Calculated properties

Calculations on Be solute atom in the [001]-tilt Σ5 (310) symmetric grain boundary of bcc Mo (one solute atom per 0.78 nm²) with RPBE (remark: only its sign in r2SCAN was checked against measurements) yield a ΔW_sep per solute atom (Rice-Wang), as-cleaved solute site, negative for embrittlement of 0.10 eV.

With HSE06 on r²SCAN+rVV10 geometries, we obtain for t-phase Hf0.5Zr0.5O2 (space group P42/nmc) with 12.5 cation% Al and 6.25 cation% Mo (stress-free, one quasi-random Hf13Zr13Al4Mo2O64 cell) (remark: the same calculation in r2SCAN+rVV10 missed its lab check; the tetragonal cell is distorted, and is tetragonal only on average) an energy relative to the polar orthorhombic Pca2_1 phase of -48.8 meV per formula unit.

Calculations on the reaction Rh(C2H4)2(Cp)* → Rh(C2H4)2* + (Cp)* on Rh(111) precovered with 3.8 NH per nm² (1.57 nm² cell) with harmonic transition-state theory on r²SCAN+rVV10//rev-vdW-DF2 (remark: the same calculation in rev-vdW-DF2 missed its lab check on clean surfaces' barriers; the energy of spin polarization is rev-vdW-DF2's; any barrier to entering the layer is left out; only an estimate, as no saddle converged; the slab's lower magnetic state isn't used; may be too fast, as any rise to the separated fragments isn't counted) yield a log10 of the unblocked reaction probability per gas-surface encounter at 300 °C (no blocking by the layer) of -2.3.

With DFT-LDA, we obtain for rock salt Al0.67Sc0.33N with As on 8.33% of the anion sites (stress-free, one quasi-random Al32Sc16N44As4 cell) (remark: the same calculation in HSE06 missed its lab check) a calculated energy gap (counting any defect levels) of 0.1 eV.